* amorphous 1:4:1 indium-gallium-zinc oxide, Ga atom (bonded to 4 O; 3.22 Å from the defect) at interstitial H (charge +1; as a hydroxyl; nearest metals Ga at 2.3 Å, In at 2.8 Å, Ga at 3.0 Å, Zn at 3.1 Å and Ga at 3.2 Å): LAK on r2SCAN geometries (remark: such values missed their lab check; a learned potential made the glass; includes a lasting rearrangement of the glass) ⁷¹Ga quadrupolar coupling constant C_Q 8.9 MHz
* amorphous 3:2:1 indium-gallium-zinc oxide, Ga atom (bonded to 4 O; 3.12 Å from the defect) at interstitial H (charge -1; as H on metal; nearest metals Zn at 1.7 Å, Zn at 1.8 Å, Ga at 3.1 Å, Zn at 3.1 Å and Ga at 3.2 Å): LAK on r2SCAN geometries (remark: such values missed their lab check; a learned potential made the glass; usually not the lowest form at this charge; the sign means little, as η is near 1) ⁷¹Ga quadrupolar coupling constant C_Q -15.9 MHz
* amorphous 2:3:1 indium-gallium-zinc oxide, Ga atom (bonded to 4 O at 1.84 to 1.87 Å), melt-quench model no. 4, without defects: DFT (r2SCAN) (remark: such values missed their lab check; a learned potential made the glass) ⁷¹Ga quadrupolar coupling constant C_Q 7.9 MHz, EFG tensor asymmetry 0.39
* amorphous InGaZnO₄ with a low mass density of 5.53 g cm⁻³, Ga atom (bonded to 4 O; 3.09 Å from the defect) at an O vacancy holding two H (charge 0; as two H on metals; the missing O was bonded to 3 In and 1 Ga; nearest metals Ga at 1.9 Å, In at 2.3 Å, In at 2.4 Å, In at 2.8 Å and Zn at 3.3 Å): LAK on r2SCAN geometries (remark: such values missed their lab check; a learned potential made the glass; includes a lasting rearrangement of the glass) ⁷¹Ga quadrupolar coupling constant C_Q 25.0 MHz
* amorphous Ga-Zn oxide (Ga:Zn = 5:1), Ga atom (bonded to 4 O at 1.80 to 1.87 Å), defect-free, quenched sample 6: HSE06 on r2SCAN geometries (remark: such values missed their lab check; a learned potential made the glass) ⁷¹Ga quadrupolar coupling constant C_Q -16.3 MHz
* amorphous Ga-Zn oxide (Ga:Zn = 2:1), Ga atom (bonded to 5 O at 1.83 to 2.13 Å), defect-free, quenched sample 7: DFT (r2SCAN) (remark: such values missed their lab check; a learned potential made the glass) ⁷¹Ga quadrupolar coupling constant C_Q 25.1 MHz, EFG tensor asymmetry 0.71
* amorphous Ga₂O₃ (a-Ga₂O₃), Ga atom (bonded to 4 O at 1.81 to 1.90 Å), melt-quench model no. 8, without defects: DFT (r2SCAN) (remark: such values missed their lab check; a learned potential made the glass) ⁷¹Ga quadrupolar coupling constant C_Q 21.3 MHz, EFG tensor asymmetry 0.35
* amorphous Ga-Zn-O with Ga:Zn = 1:5, Ga atom (bonded to 4 O; 3.82 Å from the defect) at an O vacancy holding one H (charge +1; as H on metal; the missing O was bonded to 1 Ga and 3 Zn; nearest metals Zn at 1.9 Å, Ga at 2.0 Å, Zn at 2.0 Å, Zn at 2.4 Å and Zn at 3.1 Å): DFT (r2SCAN) (remark: such values missed their lab check; a learned potential made the glass) ⁷¹Ga quadrupolar coupling constant C_Q 18.6 MHz, EFG tensor asymmetry 0.43